Task: estimate the DFT (r2SCAN) result for monoclinic RbBeH3 (P2_1/c).
Answer: calculated band gap 4.75 eV

Q: What does hybrid DFT (HSE06) give for Ba5Gd8Co4O21 (I4/m)?
A: The calculated band gap is 3.64 eV.

Task: estimate the DFT (r2SCAN) result for ScFeGa2 (Pnma).
Answer: calculated band gap 0.00 eV

Task: estimate the hybrid DFT (HSE06) result for LaIBrF (R3m).
Answer: calculated band gap 4.00 eV

Task: estimate the hybrid DFT (HSE06) result for C16H16CuN2O5 (P-1).
Answer: calculated band gap 3.80 eV

Q: What does DFT (r2SCAN) give for PuO(AsO4) (C2/c)?
A: The calculated band gap is 1.24 eV.

Q: What does r2SCAN+rVV10 give for orthorhombic Mg3MnSe4 (Pmn2_1)?
A: The calculated band gap is 2.86 eV.

Task: estimate the hybrid DFT (HSE06) result for monoclinic K3La2HoTe6 (C2/m) (remark: 4f levels left out).
Answer: calculated band gap 2.12 eV